Computed values

[r2SCAN] hexagonal AuBi in P63/mmc, no. 194, (10-10)-oriented surface, slab thickness = 11.9 Å: work function = 3.97 eV
[LDA] Ca2Cu2Ga in Immm, (100) surface, 4.2 Å film: work function = 2.66 eV
[r2SCAN] orthorhombic BaNiGe in Pnma, no. 62, (100)-oriented surface, slab thickness = 8.8 Å: work function = 2.89 eV
[HSE06] Ca2Au2Zn in P4/mbm, (100) surface, 3.7 Å film: work function = 2.86 eV
[r2SCAN] orthorhombic YNiCu in Pmma, no. 51, (110)-oriented surface, slab thickness = 9.4 Å: work function = 3.25 eV
[PBEsol] Mg2CuAl in P63/mmc, (11-20) surface, 10.9 Å film: work function = 4.05 eV
[PBEsol] orthorhombic Co3PdNi in Cmcm, no. 63, (001)-oriented surface, slab thickness = 6.0 Å: work function = 5.10 eV
[r2SCAN] orthorhombic HfMoN2 in Pnma, no. 62, (010)-oriented surface, slab thickness = 4.5 Å: work function = 3.89 eV